r²SCAN+rVV10 gives Ta3Al3Bi4 (space group Cm, monoclinic) an E_hull (compound itself excluded from the hull) of 93 meV/atom, an atomisation energy per atom of 4.74 eV/atom and a density of states at the Fermi energy of 0.51 per eV per atom.